r2SCAN+rVV10 predicts that C18H17BrO2S (P-1) has an electron mass (at 17° from b) of 7.5 m_e, an electron mass (at 30° from [10−1]) of 15 m_e and an electron mass (at 15° from [1−11]) of 21 m_e.
r2SCAN+U gives In3V2F9 (R-3c) an electron mass (along c) of 27 m_e.